Calculated properties

1. FeNi3 (I4/mmm): PBE density 8.668 g/cm³, mean distance to the nearest neighbour 2.504 Å, lattice constant a 3.541 Å, lattice constant c 7.085 Å, mean distance from the Fe site to its 12 nearest neighbours 2.504 Å
2. Mg2CrB6 (P6/mmm): PBEsol density 3.477 g/cm³, mean distance to the nearest neighbour 1.954 Å, lattice constant a 3.003 Å, lattice constant c 10.12 Å, mean distance from the Cr site to its 12 nearest neighbours 2.281 Å
3. Hf2SnSrO6 (Pmm2, no. 25): PBEsol density 7.903 g/cm³, mean distance to the nearest neighbour 2.107 Å, lattice constant a 4.081 Å, lattice constant b 5.799 Å, lattice constant c 5.854 Å, mean distance from the Sn site to its first shell of neighbours 2.201 Å
4. PbSiAs2 (R3m, no. 160), under 6 GPa pressure: r2SCAN+D3(BJ) density 7.115 g/cm³, mean distance to the nearest neighbour 2.457 Å, shortest distance from As to its first shell of neighbours 2.288 Å, longest distance from As to its first shell of neighbours 2.296 Å, change in volume -22.20 %
5. Pt3FeMn2 (Pmmm, no. 47): PBEsol (remark: not the ground state) density 14.88 g/cm³, mean distance to the nearest neighbour 2.667 Å, lattice constant a 2.781 Å, lattice constant b 3.628 Å, lattice constant c 8.302 Å, mean distance from the Pt site to its 12 nearest neighbours 2.706 Å
6. HgPt2Te3 (P-3m1, no. 164): r²SCAN density 10.59 g/cm³, mean distance to the nearest neighbour 2.682 Å, lattice constant a 7.949 Å, lattice constant c 5.578 Å, mean distance from the Te site to its 3 nearest neighbours 2.660 Å
7. LaLuO3 (lanthanum lutetium oxide) (P3m1, no. 156): PBE density 8.168 g/cm³, lattice constant a 3.764 Å, lattice constant c 5.996 Å, mean distance from the Lu site to its 4 nearest neighbours 2.186 Å
8. Al2BiLa3O9 (P4/mmm, no. 123): PBEsol density 7.099 g/cm³, mean distance to the nearest neighbour 2.078 Å, lattice constant a 4.046 Å, lattice constant c 11.77 Å, mean distance from the Bi site to its 6 nearest neighbours 2.111 Å
9. NbTi3O8 (Immm, no. 71): PBEsol density 4.707 g/cm³, mean distance to the nearest neighbour 1.965 Å, lattice constant a 5.932 Å, lattice constant b 6.560 Å, lattice constant c 6.609 Å, mean distance from the Nb site to its 6 nearest neighbours 1.990 Å
10. Re3Co5 (Pmm2): PBEsol density 14.76 g/cm³, mean distance to the nearest neighbour 2.490 Å, lattice constant a 2.608 Å, lattice constant b 4.131 Å, lattice constant c 8.915 Å, mean distance from the Co site to its 12 nearest neighbours 2.550 Å
11. TaO2F (P4/mmm): r²SCAN density 6.346 g/cm³, mean distance to the nearest neighbour 1.957 Å, lattice constant a 3.861 Å, lattice constant c 4.071 Å, mean distance from the Ta site to its 6 nearest neighbours 1.966 Å
12. SnO2 (stannic oxide) (P3221, no. 154): PBE density 4.520 g/cm³, mean distance to the nearest neighbour 1.968 Å, lattice constant a 5.482 Å, lattice constant c 6.383 Å, mean distance from the Sn site to its 4 nearest neighbours 1.972 Å [expt.: SnO2 (P42/mnm): density = 7 g/cm³ (288 to 298 K)]
13. CuNi2W (Fm-3m, no. 225): PBEsol density 12.70 g/cm³, mean distance to the nearest neighbour 2.493 Å, lattice constant a 5.757 Å, mean distance from the W site to its 8 nearest neighbours 2.493 Å
14. SnRbBr2I (P4/mmm, no. 123): PBE density 3.768 g/cm³, mean distance to the nearest neighbour 3.213 Å, lattice constant a 5.845 Å, lattice constant c 6.332 Å, mean distance from the Sn site to its 6 nearest neighbours 3.004 Å
15. GeSn2N4 (Pm, no. 6): PBEsol density 5.848 g/cm³, mean distance to the nearest neighbour 1.940 Å, lattice constant a 8.458 Å, lattice constant b 3.306 Å, lattice constant c 8.485 Å, β of the conventional cell 118.8 °
16. BaCO3 (barium carbonate) (R32, no. 155): PBEsol density 3.869 g/cm³, mean distance to the nearest neighbour 1.575 Å, lattice constant a 5.375 Å, lattice constant c 10.15 Å, shortest distance from Ba to another atom 2.684 Å [expt.: BaCO3 (witherite, Pnma): density = 4.3 g/cm³]
17. Sn2PbBaO6 (Imm2, no. 44): PBEsol density 8.117 g/cm³, mean distance to the nearest neighbour 2.175 Å, lattice constant a 5.811 Å, lattice constant b 8.156 Å, lattice constant c 5.852 Å, mean distance from the Pb site to its 5 nearest neighbours 2.611 Å
18. GaAl6Sb7 (R3m): PBE density 4.254 g/cm³, mean distance to the nearest neighbour 2.697 Å, lattice constant a 4.406 Å, lattice constant c 75.50 Å, mean distance from the Sb site to its 4 nearest neighbours 2.698 Å
19. Sb4Ga3P5As2 (R3m, no. 160): PBEsol density 4.536 g/cm³, mean distance to the nearest neighbour 2.499 Å, lattice constant a 3.844 Å, lattice constant c 85.91 Å, mean distance from the Sb site to its 4 nearest neighbours 2.793 Å
20. BaSeO (Cc, no. 9): PBEsol density 5.251 g/cm³, mean distance to the nearest neighbour 2.136 Å, lattice constant a 7.294 Å, lattice constant b 5.183 Å, lattice constant c 8.545 Å, β of the conventional cell 114.5 °
21. KBiTi2O6 (Amm2): PBE density 5.712 g/cm³, mean distance to the nearest neighbour 2.003 Å, lattice constant a 7.819 Å, lattice constant b 5.619 Å, lattice constant c 5.820 Å, mean distance from the Bi site to its 12 nearest neighbours 2.786 Å [expt.: K0.5Bi0.5TiO3 (alloy, tetragonal, P4mm): density = 5.77 g/cm³ (ceramic, 298 K, X-ray density, powder XRD Rietveld)]
22. Ag2Na3 (P4/mmm, no. 123): PBEsol density 3.915 g/cm³, mean distance to the nearest neighbour 3.080 Å, lattice constant a 3.722 Å, lattice constant c 17.43 Å, mean distance from the Na site to its first shell of neighbours 3.398 Å
23. Ge2Sb2S5 (P-3m1, no. 164): rev-vdW-DF2 density 4.533 g/cm³, mean distance to the nearest neighbour 2.693 Å, lattice constant a 3.874 Å, lattice constant c 15.48 Å, mean distance from the Sb site to its 3 nearest neighbours 2.668 Å
24. ordered NaTa0.5Nb0.5O3 (R3, no. 146): PBE density 5.623 g/cm³, mean distance to the nearest neighbour 2.025 Å, lattice constant a 5.548 Å, lattice constant c 13.82 Å, mean distance from the Na site to its 6 nearest neighbours 2.530 Å